Calculated properties

Crystal, Case, Theory, Remark, Average a-axis polar displacement of magnesium atoms [Å], Average polar shift of Mg in the b direction [Å], Average Mg polar off-centering along c [Å], Polarization estimated from nominal ionic charges [μC cm⁻²]
rocksalt MgO with 1 Mg replaced by Be in a supercell of 16 formula units, "(001) film at 0% biaxial strain, space group R3m, pseudocubic axes a ≤ b", r²SCAN+rVV10, not checked against measurements; includes local shifts around the defects, 0.017, 0.017, 0.017, 11.3